Calculated properties

Crystal; Space group; Theory; Remark; Highest phonon wavenumber at q = 0 (without LO–TO splitting) [cm-1]
CsCl-type LiAg; Pm-3m, #221; DFT (PBE); without LO-TO splitting; 315
LaScSi2O7; C2, #5; MACE-MPA-0 (machine-learned potential); without LO-TO splitting; 940